DFT results

1. CuCo2Ge (I4/mmm): r²SCAN per-atom electron population of the occupied Ge(4p) states 3.3, occupied Ge 4p band center relative to the Fermi level -4.72 eV
2. CaTeO3·H2O (P21/c): r²SCAN+rVV10 per-atom electron population of the occupied O(2p) states 5.1, centre of gravity of the occupied O 2p states with respect to the top of the valence band -2.36 eV
3. NpRb2F7 (C2/c): r²SCAN+U per-atom electron population of the occupied F(2p) states 5.5, centre of gravity of the occupied F 2p states with respect to the top of the valence band -2.27 eV
4. MgCoCl4·8H2O (P-1): r²SCAN+U+rVV10 per-atom electron population of the occupied Co(3d) states 7.2, centre of gravity of the occupied Co 3d states with respect to the top of the valence band -2.24 eV, per-atom electron population of the occupied O(2p) states 5.1, centre of gravity of the occupied O 2p states with respect to the top of the valence band -4.42 eV, per-atom electron population of the occupied H(1s) states 0.4, centre of gravity of the occupied H 1s states with respect to the top of the valence band -7.22 eV
5. Ba2SbO4 (I4/mmm): r²SCAN per-atom electron population of the occupied Ba(5p) states 5.9, occupied Ba 5p band center relative to the Fermi level -13.89 eV, per-atom electron population of the occupied Sb(5s) states 1.2, occupied Sb 5s band center relative to the Fermi level -8.27 eV, per-atom electron population of the occupied Sb(5p) states 1.2, occupied Sb 5p band center relative to the Fermi level -6.81 eV
6. NaTi2O4 (Pnma): r²SCAN+U per-atom electron population of the occupied Ti(3d) states 2.0, occupied Ti 3d band center relative to the Fermi level -5.15 eV, per-atom electron population of the occupied O(2p) states 5.0, occupied O 2p band center relative to the Fermi level -5.40 eV
7. Co7Ca2P4 (Pmn2_1): r²SCAN per-atom electron population of the occupied Co(3d) states 8.0, occupied Co 3d band center relative to the Fermi level -2.04 eV, per-atom electron population of the occupied P(3p) states 4.0, occupied P 3p band center relative to the Fermi level -4.89 eV
8. Pt2Ca (P6_3/mmc): r²SCAN per-atom electron population of the occupied Pt(5d) states 9.2, occupied Pt 5d band center relative to the Fermi level -3.33 eV
9. ZnMgCa (Pbcm): r²SCAN per-atom electron population of the occupied Zn(3d) states 10, occupied Zn 3d band center relative to the Fermi level -7.32 eV
10. Mn10LaSi2 (C2): r²SCAN per-atom electron population of the occupied Si(3p) states 3.4, occupied Si 3p band center relative to the Fermi level -3.71 eV
11. MnBi2Cs2S5 (Pnma): r²SCAN+rVV10 per-atom electron population of the occupied Cs(5p) states 6.0, centre of gravity of the occupied Cs 5p states with respect to the top of the valence band -8.05 eV, per-atom electron population of the occupied Bi(6s) states 2.0, centre of gravity of the occupied Bi 6s states with respect to the top of the valence band -9.80 eV, per-atom electron population of the occupied Bi(6p) states 2.2, per-atom electron population of the occupied Mn(3d) states 5.4
12. AmSO5H (P2_1/c): r²SCAN per-atom electron population of the occupied S(3p) states 1.2, centre of gravity of the occupied S 3p states with respect to the top of the valence band -7.85 eV, per-atom electron population of the occupied O(2p) states 4.8, centre of gravity of the occupied O 2p states with respect to the top of the valence band -4.36 eV
13. FrCuSb2S4 (C2/c): r²SCAN+rVV10 per-atom electron population of the occupied Cu(3d) states 9.7, centre of gravity of the occupied Cu 3d states with respect to the top of the valence band -1.61 eV, per-atom electron population of the occupied Sb(5s) states 1.8, centre of gravity of the occupied Sb 5s states with respect to the top of the valence band -8.75 eV, per-atom electron population of the occupied Sb(5p) states 2.5, per-atom electron population of the occupied S(3p) states 4.7
14. GaMgSc (P6_3/mmc): r²SCAN per-atom electron population of the occupied Sc(3d) states 1.9, occupied Sc 3d band center relative to the Fermi level -1.25 eV, per-atom electron population of the occupied Ga(4s) states 1.4, occupied Ga 4s band center relative to the Fermi level -6.33 eV, per-atom electron population of the occupied Ga(4p) states 3.3, occupied Ga 4p band center relative to the Fermi level -1.91 eV
15. RhSmGe (Pnma): r²SCAN per-atom electron population of the occupied Sm(5d) states 2.2, occupied Sm 5d band center relative to the Fermi level -2.45 eV, per-atom electron population of the occupied Rh(4d) states 8.3, occupied Rh 4d band center relative to the Fermi level -2.63 eV, per-atom electron population of the occupied Ge(4s) states 1.3, occupied Ge 4s band center relative to the Fermi level -9.09 eV
16. Co3CuCa2Sr2O12 (Pm): r²SCAN+U per-atom electron population of the occupied Cu(3d) states 9.0, occupied Cu 3d band center relative to the Fermi level -3.29 eV, per-atom electron population of the occupied Co(3d) states 6.8, occupied Co 3d band center relative to the Fermi level -4.86 eV, per-atom electron population of the occupied O(2p) states 5.0, occupied O 2p band center relative to the Fermi level -2.43 eV